crystal & symmetry & case & functional & result \\
\hline
In$_3$Rh$_2$Sc$_3$ & P$\bar{6}$2m & - & PET-OMAD-S (machine-learned potential) & compression modulus 98 GPa \\
Sr2SnPbSi & Pm & +2.4% biaxial strain in the (010) plane, other dimensions held & DFT-HSE06 & lowest zone-center optical phonon frequency (negative if imaginary) 48.42 cm⁻¹ \\
Mg3Zr2TiN6 & C2/m & - & MACE-MPA-0 (machine-learned potential) & lowest zone-center optical phonon frequency (negative if imaginary) -101.3 cm⁻¹ \\
AgCuO$_6$V$_2$ & R3 & - & DFT-r2SCAN & effective mass of electrons 2.04 m_e \\
BiInSeSn & P3m1 & - & PET-OMAD-S+D3(BJ) (machine-learned potential) & lowest zone-center optical phonon frequency (negative if imaginary) 29.15 cm⁻¹ \\
SSeSi & Ima2 & - & HSE06+D3 & lowest zone-center optical phonon frequency (negative if imaginary) 51.42 cm⁻¹ \\
Al$_6$CuRu & Cmmm & - & DFT-PBEsol & compression modulus 104 GPa \\
Pt$_4$S$_3$Se$_5$ & P3m1 & +3% biaxial strain parallel to (0001), zero out-of-plane strain & r2SCAN+D3(BJ) & average nearest-neighbor distance ⟨d$_{NN}$⟩ 2.490 Å; distance from sulfur to the closest atom in its first coordination shell 2.459 Å; longest center-to-vertex distance in the S coordination polyhedron 2.460 Å \\
CaCuAsN & P4/nmm & - & DFT-HSE06 & D(E) averaged from about 0.2 eV below to about 0.2 eV above E$_F$ 0.163 states/eV per atom; G$_{VRH}$ 46.86 GPa; aggregate Young's modulus Y (VRH) 120.1 GPa; elastic stiffness coefficient c$_{11}$ 134.8 GPa; elastic stiffness coefficient c$_{12}$ 54.92 GPa; elastic stiffness coefficient c$_{13}$ 61.15 GPa \\
CdHg$_3$SeTe$_3$ & Cm & - & PET-OMat-S (machine-learned potential) & ΔH$_f$ -0.25 eV/atom \\
F$_7$KLa$_2$ & Cmmm & - & MS-PBEl & computed minimum vertical band gap 6.742 eV \\
BiF$_4$Fr$_2$H$_2$K & I4/mmm & - & r2SCAN+D3(BJ) & lowest zone-center optical phonon frequency (negative if imaginary) -29.51 cm⁻¹; average ε$_∞$ 2.914; n$_{avg}$ (long-wavelength limit, mean over directions) 1.707; birefringence n$_∥$ − n$_⊥$ relative to the optic axis 0.186 \\
Zn2PN3 & Cmc21 & +2% uniaxial strain along [100] & r2SCAN+D3(BJ) & average ε$_∞$ 5.035; n$_{avg}$ (long-wavelength limit, mean over directions) 2.244 \\
A15 IrMo$_3$ & - & -2% uniaxial deformation along [111] & PBEsol+DMFT & largest lasting magnetic moment of any d shell in the paramagnetic regime 0.142 μ_B; largest instantaneous d-shell moment m$_{inst}$ 1.768 μ_B; mass enhancement m*/m 1.112 \\
Ti2PtAg & P4/mmm & - & DFT-r2SCAN & cell volume per atom 15.9 Å3/atom \\
BaBiRb & P4/nmm & - & DFT-PBEsol & G$_{VRH}$ 6.40 GPa; aggregate Young's modulus Y (VRH) 16.81 GPa; elastic stiffness coefficient c$_{11}$ 23.78 GPa; elastic stiffness coefficient c$_{12}$ 13.40 GPa; elastic stiffness coefficient c$_{13}$ 8.53 GPa \\